crystal  case  theory  remark  result
SrTiO3 (perovskite, 8 f.u. cell, 4 Ba in place of Sr, 4 Zr in place of Ti)  one quasi-random cell, stress-free, space group P1, pseudocubic axes a ≤ b ≤ c, single domain at 0 K and fixed strain  DFT (PBEsol)  the same calculation in r2SCAN+rVV10 missed its lab check; the cell is polar, so this may be a frozen ferroelectric's response; omits the quantum motion that keeps real SrTiO3 non-polar  orientationally averaged static dielectric constant 68.3; static dielectric constant ε_0 in the a direction 73.4; static dielectric tensor component ε_bb 73.0; static dielectric constant along c 58.6
(Ba, W) co-doped monoclinic ZrO2 (P21/c) with 3.12% Ba and 3.12% W on the cation sites  stress-free, one quasi-random Zr30BaWO64 cell  hybrid DFT (HSE06)  -  ε_r^S (static, mean) 22.4; ε_min^S (static, smallest principal value) 17.7; median principal value of the static relative permittivity tensor, constant strain 22.0; largest principal low-frequency dielectric constant, clamped (fixed strain) 27.6
(La, V) co-doped monoclinic HfO2 (P21/c) with 6.25% La and 6.25% V on the cation sites  stress-free, one quasi-random Hf28La2V2O64 cell  DFT (PBEsol)  -  ε_r^S (static, mean) 21.5; ε_min^S (static, smallest principal value) 16.7; median principal value of the static relative permittivity tensor, constant strain 22.5; largest principal low-frequency dielectric constant, clamped (fixed strain) 25.4
rock-salt-structured MgO with Mg-site Be substitution (6 in 16 f.u.)  lowest arrangement found, stress-free, space group P1, pseudocubic axes a ≤ b ≤ c, single domain at 0 K and fixed strain  DFT-LDA  the same calculation in r2SCAN+rVV10 missed its lab check; the rock-salt cell is probably only metastable; the rock-salt cell is far from its ideal form; r2SCAN+rVV10 misses the rise in permittivity seen in real (Be,Mg)O films  orientationally averaged static dielectric constant 11.5; static dielectric constant along c 20.8
P21/c HfO2 with S substituting for 1.56% of the anions  stress-free, Hf32O63S cell  DFT (r2SCAN)  -  ε_r^S (static, mean) 18.4; ε_min^S (static, smallest principal value) 15.1; median principal value of the static relative permittivity tensor, constant strain 19.0; largest principal low-frequency dielectric constant, clamped (fixed strain) 20.9
tetragonal (P42/nmc) Hf0.5Zr0.5O2 doped with Ca on 3.12% of the cation sites, with compensating vacancies on 1.56% and uncompensated vacancies on 1.56% of the O sites  stress-free, one quasi-random Zr16Hf15CaO62 cell  DFT (r2SCAN)  the same calculation in r2SCAN+rVV10 missed its lab check; functionals disagree widely  ε_r^S (static, mean) 74.2; ε_min^S (static, smallest principal value) 20.0; median principal value of the static relative permittivity tensor, constant strain 72.0; largest principal low-frequency dielectric constant, clamped (fixed strain) 130.7
ZrO2 (polar orthorhombic Pca2₁) doped with Ho on 12.5% of the cation sublattice and charge-balanced by vacancies on 3.12% of O sites  stress-free, one quasi-random Zr28Ho4O62 cell  hybrid DFT (HSE06)  a more distorted form of the stress-free polar phase is lower  ε_r^S (static, mean) 25.0; ε_a at fixed strain (static, long axis) 20.4; strain-clamped static dielectric constant ε_bb 25.2; static relative permittivity ε_r along the polar c-axis at constant strain 29.3
(Nd + Ta)-doped rutile TiO2 (16-f.u. cell, Ti sites substituted with 1 Nd and 1 Ta)  lowest arrangement found, stress-free, space group Cm, the ideal rutile cell's axes a ≤ b, single domain at 0 K and fixed strain  r²SCAN+rVV10 with PBEsol's Born charges and ε∞  this method missed its lab check; the rutile cell is partly reconstructed; the rutile cell can't hold a distortion that may lower it; the cell is polar, so this may be a frozen ferroelectric's response; undoped rutile TiO2 comes out much too soft  orientationally averaged static dielectric constant 209; static dielectric constant ε_0 in the a direction 208; static dielectric tensor component ε_bb 208; static dielectric constant along c 212
3.12 cat.% Al + 3.12 cat.% Y co-doped tetragonal HfO2 (P42/nmc) with compensating O vacancies on 1.56% of O sites  stress-free, one quasi-random Hf30AlYO63 cell  DFT (r2SCAN)  the same calculation in r2SCAN+rVV10 missed its lab check; the tetragonal cell is distorted, and is tetragonal only on average  ε_r^S (static, mean) 30.8; ε_min^S (static, smallest principal value) 18.5; median principal value of the static relative permittivity tensor, constant strain 34.2; largest principal low-frequency dielectric constant, clamped (fixed strain) 39.7
(Gd, F) co-doped anatase TiO2 (1 Gd_Ti + 1 F_O in 16 f.u.)  lowest arrangement found, stress-free, space group P1, the ideal anatase cell's axes a ≤ b, single domain at 0 K and fixed strain  DFT-LDA  the same calculation in r2SCAN+rVV10 missed its lab check; a very soft mode makes the permittivity uncertain along one axis; functionals give different space groups; the cell is polar, so this may be a frozen ferroelectric's response  orientationally averaged static dielectric constant 61.7; static dielectric constant ε_0 in the a direction 43.6; static dielectric tensor component ε_bb 115; static dielectric constant along c 26.3
(La, P) co-doped monoclinic Hf0.5Zr0.5O2 (P21/c) with 3.12% La and 3.12% P on the cation sites  stress-free, one quasi-random Hf15Zr15LaPO64 cell  DFT (r2SCAN)  -  ε_r^S (static, mean) 19.9; ε_min^S (static, smallest principal value) 16.8; median principal value of the static relative permittivity tensor, constant strain 20.8; largest principal low-frequency dielectric constant, clamped (fixed strain) 22.2
tetragonal (P42/nmc) HfO2 with La on 6.25% of the cation sites and H on 3.12% of the anion sites  stress-free, one quasi-random Hf30La2O62H2 cell  DFT-LDA  the same calculation in r2SCAN+rVV10 missed its lab check; the tetragonal cell is distorted, and is tetragonal only on average  ε_r^S (static, mean) 37.8; ε_min^S (static, smallest principal value) 24.1; median principal value of the static relative permittivity tensor, constant strain 42.0; largest principal low-frequency dielectric constant, clamped (fixed strain) 47.4
Hf0.5Zr0.5O2 (polar orthorhombic Pca2₁) doped with Ba on 6.25% of the cation sublattice and charge-balanced by vacancies on 3.12% of O sites  (001) film at 0% biaxial strain, one quasi-random Hf15Zr15Ba2O62 cell  DFT (PBEsol)  not checked against measurements  ε_r^S (static, mean) 24.9; ε_⊥ (static, normal to the film plane, fixed strain) 26.9; ε_∞ (mean) 5.26; ε_a at fixed strain (static, long axis) 22.6; strain-clamped static dielectric constant ε_bb 25.3; static relative permittivity ε_r along the polar c-axis at constant strain 26.9
HfO2 (polar orthorhombic Pca2₁) doped with La on 6.25% of the cation sublattice and charge-balanced by vacancies on 1.56% of O sites  (001) film at 0% biaxial strain, one quasi-random Hf30La2O63 cell  DFT (PBEsol)  not checked against measurements  ε_r^S (static, mean) 23.3; ε_⊥ (static, normal to the film plane, fixed strain) 24.0; ε_∞ (mean) 5.11; ε_a at fixed strain (static, long axis) 20.9; strain-clamped static dielectric constant ε_bb 25.0; static relative permittivity ε_r along the polar c-axis at constant strain 24.0
tetragonal (P42/nmc) Hf0.5Zr0.5O2 co-doped with 9.38 at.% Al and 9.38 at.% V (cation basis)  stress-free, one quasi-random Hf13Zr13Al3V3O64 cell  DFT (PBEsol)  the same calculation in r2SCAN+rVV10 missed its lab check; the tetragonal cell is distorted, and is tetragonal only on average  ε_r^S (static, mean) 28.9; ε_min^S (static, smallest principal value) 19.5; median principal value of the static relative permittivity tensor, constant strain 28.4; largest principal low-frequency dielectric constant, clamped (fixed strain) 38.9
(Ga, P) co-doped monoclinic Hf0.5Zr0.5O2 (P21/c) with 9.38% Ga and 9.38% P on the cation sites  stress-free, one quasi-random Hf13Zr13Ga3P3O64 cell  DFT-LDA  -  ε_r^S (static, mean) 17.6; ε_min^S (static, smallest principal value) 15.2; median principal value of the static relative permittivity tensor, constant strain 17.1; largest principal low-frequency dielectric constant, clamped (fixed strain) 20.4
tetragonal P42/nmc Hf0.5Zr0.5O2 with Sc substituting 6.25% of the cation sites and H substituting 3.12% of the anion sites  stress-free, one quasi-random Hf15Zr15Sc2O62H2 cell  hybrid DFT (HSE06)  the same calculation in r2SCAN+rVV10 missed its lab check  ε_r^S (static, mean) 55.9; ε_min^S (static, smallest principal value) 18.4; median principal value of the static relative permittivity tensor, constant strain 72.8; largest principal low-frequency dielectric constant, clamped (fixed strain) 76.3
(Y + Mo)-doped rutile TiO2 (16-f.u. cell, Ti sites substituted with 2 Y and 1 Mo)  lowest arrangement found, stress-free, space group P1, the ideal rutile cell's axes a ≤ b, single domain at 0 K and fixed strain  DFT-LDA  the same calculation in r2SCAN+rVV10 missed its lab check; the rutile cell is partly reconstructed; the rutile cell can't hold a distortion that may lower it; the cell is polar, so this may be a frozen ferroelectric's response; undoped rutile TiO2 comes out much too soft  orientationally averaged static dielectric constant 152; static dielectric constant ε_0 in the a direction 115; static dielectric tensor component ε_bb 119; static dielectric constant along c 221
polar orthorhombic Pca21 phase of ZrO2 in which aluminum replaces 6.25% of the cations, filling consecutive cation planes normal to c one at a time, and 1.56% of the oxygen atoms are removed for charge balance  stress-free, Zr30Al2O63 cell  DFT (PBEsol)  -  ε_r^S (static, mean) 26.4; ε_a at fixed strain (static, long axis) 22.1; strain-clamped static dielectric constant ε_bb 28.4; static relative permittivity ε_r along the polar c-axis at constant strain 28.7
Pb-substituted perovskite CaTiO3 (6 Pb on Ca sites per 8 formula units)  one quasi-random cell, stress-free, space group Pmm2, pseudocubic axes a ≤ b ≤ c, single domain at 0 K and fixed strain  DFT (PBEsol)  the same calculation in r2SCAN+rVV10 missed its lab check; functionals give different forms of the perovskite cell; the cell is polar, so this may be a frozen ferroelectric's response; r2SCAN+rVV10 overestimates undoped CaTiO3's permittivity  orientationally averaged static dielectric constant 39.3; static dielectric constant ε_0 in the a direction 49.1; static dielectric tensor component ε_bb 50.1; static dielectric constant along c 18.7
tetragonal (P42/nmc) Hf0.5Zr0.5O2 with Y on 12.5% of the cation sites and Mo on 6.25% of the cation sites  stress-free, one quasi-random Hf13Zr13Y4Mo2O64 cell  r²SCAN+rVV10  this method missed its lab check; the tetragonal cell is distorted, and is tetragonal only on average  ε_r^S (static, mean) 33.1; ε_min^S (static, smallest principal value) 23.3; median principal value of the static relative permittivity tensor, constant strain 35.7; largest principal low-frequency dielectric constant, clamped (fixed strain) 40.3
ZrO2 (polar orthorhombic Pca2₁) doped with Nd on 6.25% of the cation sublattice and charge-balanced by vacancies on 1.56% of O sites  (001) film at -2% biaxial strain, one quasi-random Zr30Nd2O63 cell  DFT-LDA  not checked against measurements  ε_r^S (static, mean) 25.0; ε_⊥ (static, normal to the film plane, fixed strain) 29.6; ε_∞ (mean) 5.45; ε_a at fixed strain (static, long axis) 20.3; strain-clamped static dielectric constant ε_bb 25.2; static relative permittivity ε_r along the polar c-axis at constant strain 29.6
polar Pca2₁ phase of ZrO2 doped with C on 1.56% of anion sites and compensated by vacancies on 1.56% of O sites  stress-free, Zr32CO62 cell  DFT (PBEsol)  -  ε_r^S (static, mean) 28.7; ε_a at fixed strain (static, long axis) 22.6; strain-clamped static dielectric constant ε_bb 31.1; static relative permittivity ε_r along the polar c-axis at constant strain 32.3
monoclinic P21/c Hf0.75Zr0.25O2 with 12.5% cation-site Ga doping and 3.12% of O sites vacant for charge compensation  stress-free, one quasi-random Hf21Zr7Ga4O62 cell  DFT (PBEsol)  -  ε_r^S (static, mean) 18.6; ε_min^S (static, smallest principal value) 15.8; median principal value of the static relative permittivity tensor, constant strain 19.1; largest principal low-frequency dielectric constant, clamped (fixed strain) 20.9